SevenNet-l3i5 (machine-learned potential) gives Cu4Pt (C2/m) (remark: without LO-TO splitting) a maximum zone-center phonon frequency (no LO-TO splitting) of 218 cm-1.

r2SCAN meta-GGA gives IrAsTe (Pmn2_1) (+1% equibiaxial strain in (100)) (remark: without LO-TO splitting) a maximum zone-center phonon frequency (no LO-TO splitting) of 261 cm-1.

Stillinger-Weber (force field) predicts that HgZnSSe (R3m) (-1% equibiaxial strain in (0001)) (remark: without LO-TO splitting) has a maximum zone-center phonon frequency (no LO-TO splitting) of 429 cm-1.

r2SCAN+D3(BJ) predicts that BSe (boron monoselenide) (R-3m) (at 1 GPa) (remark: without LO-TO splitting) has a maximum zone-center phonon frequency (no LO-TO splitting) of 1050 cm-1.

GGA-PBEsol predicts that Sn3Ge3Pb2 (R3m) (remark: without LO-TO splitting) has a maximum zone-center phonon frequency (no LO-TO splitting) of 234 cm-1.

BLYP gives Mg2C (dimagnesium carbide) (Fm-3m) (+3% equibiaxial strain in (001), other strain components zero) (remark: without LO-TO splitting) a maximum zone-center phonon frequency (no LO-TO splitting) of 363 cm-1.

DFT-LDA gives TaRhNi2 (P4/mmm) (remark: without LO-TO splitting) a maximum zone-center phonon frequency (no LO-TO splitting) of 265 cm-1.

GGA-PBEsol predicts that CuV2O6 (copper metavanadate) (P-1) (remark: without LO-TO splitting) has a maximum zone-center phonon frequency (no LO-TO splitting) of 943 cm-1.

r2SCAN meta-GGA predicts that Rb3Ag2I5 (Immm) (remark: without LO-TO splitting) has a maximum zone-center phonon frequency (no LO-TO splitting) of 125 cm-1.

r2SCAN+rVV10 predicts that GaAl3N3Sb (P3m1) (remark: without LO-TO splitting) has a maximum zone-center phonon frequency (no LO-TO splitting) of 786 cm-1.

optB88-vdW predicts that LiCuAl2Te4 (I-4) (remark: without LO-TO splitting) has a maximum zone-center phonon frequency (no LO-TO splitting) of 356 cm-1.

HSE03 predicts that Sc2CuIn (P4/mmm) (at 1 GPa) (remark: doubtful; without LO-TO splitting) has a maximum zone-center phonon frequency (no LO-TO splitting) of 227 cm-1.